According to rev-vdW-DF2, the band of the antisymmetric Hf-O stretch of O bonded to two Hf (mixed with the antisymmetric Hf-O stretch of O bonded to three Hf; one mode per cell) at the reacting site after the step O-H* + O-HfCl3* → (O)2HfCl2* + HCl (earlier: HfCl4 binds at O-H and loses Cl as HCl) on (-111) facet of monoclinic HfO2 hydroxylated to 2.3 terminal and 2.3 bridging OH sites per nm² (1.3 nm² cell) (remark: not checked against measurements; the product may have lower forms) has an infrared intensity per cell for polarization perpendicular to the surface of 160 km/mol.
At the rev-vdW-DF2 level, the band of the Mo-N stretch of N bonded to Mo and Si (mixed with the Si-N stretch of N bonded to Mo and Si; one mode per cell) at the reacting site after the step N-MoCl4* + NH3 → N-MoCl3(NH2)* + HCl (earlier: MoCl5 binds at N-H and loses Cl as HCl; one surface proton had also moved) on β-Si3N4(0001) with 6.0 NH2 and 6.0 NH per nm² (1.5 nm² cell) (remark: not checked against measurements; the product may have lower forms) shows an infrared intensity per cell for polarization perpendicular to the surface of 250 km/mol.
At the rev-vdW-DF2 level, the band of the O-H stretch of OH bonded to Hf (the highest in wavenumber of 3 such; one mode per cell) at the reacting site before the step Hf-O-H* + ZrCl4 → Hf-O-ZrCl3* + HCl (earlier: HfCl4 binds at O-H and loses Cl as HCl, then H2O replaces the grafted group's Cl with OH, releasing HCl (three times)) on Q³ α-cristobalite SiO2(101) surface (4.9 SiOH nm⁻²) (1.6 nm² cell) (remark: not checked against measurements) shows an infrared intensity per cell for polarization perpendicular to the surface of 99 km/mol.
According to GGA-PBEsol, the band of the bend of SiH bonded to three Si (2 modes per cell) at the reacting site after the step GeH4(g) → GeH3* + H* (at the two atoms of one dimer (bare Si and bare Si)) on clean Si(001)-2×1 (2.4 nm² cell) (remark: not checked against measurements; the product may have lower forms) has an infrared intensity per cell for polarization perpendicular to the surface of 0.2 km/mol.
At the r2SCAN+rVV10 level, the band of the wag of CH2 bonded to C and N (mixed with the umbrella of CH3 bonded to C; 3 modes per cell) at the reacting site after the step O-H* + Hf(NEtMe)4 → O-Hf(NEtMe)3* + HNEtMe on Ge(100)-(2×1), with one OH and one H on each dimer, and every OH on the same side of the row (1.3 nm² cell) (remark: not checked against measurements; this method's intensities are noisy on Si and Ge, and weak ones by twofold or more; the product may have lower forms) shows an infrared intensity per cell for polarization perpendicular to the surface of 4.5 km/mol.